Calculated properties

[HSE06 on r2SCAN geometries] InGaZnO4 (amorphous), O atom (bonded to 4 Zn at 1.94 to 2.11 Å), defect-free, quenched sample 2 (remark: such values missed their lab check; a learned potential made the glass): electric quadrupole coupling constant C_Q of the O-17 nucleus = 1.71 MHz